Calculated properties

Calculations on LaInO3 (P63/mmc) (-1.2% biaxial strain in the (0001) plane) with r2SCAN yield an energy relative to the unstrained cell of 3.084 meV/atom and a mean in-plane stress, positive in tension of -2.470 GPa.